DFT results

compound  space group  functional  density [g/cm³]  energy above competing phases [meV/atom]  cohesive energy [eV/atom]  states at Fermi level [per eV per atom]
monoclinic BaGaBi₂  C2/c  r2SCAN  7.75  54  2.94  0.42